compound & system & theory & remark & shortest Br_ads–Zr_surf bond distance [Å] \\
\hline
HBr adsorbed on bare ZrN(100) & coverage 0.73 per nm², reacted: split into Br (on Zr) and H (on Zr), 1 Br-H bond opened & RPBE & the program warned about an electronic state & 2.69 \\